Simulation summary

| Crystal | Symmetry | Method | Hole mass (harmonic mean over directions) [m_e] |
|---|---|---|---|
| BaN$_{8}$Si$_{6}$ | Imm2 | r2SCAN meta-GGA | 1.688 |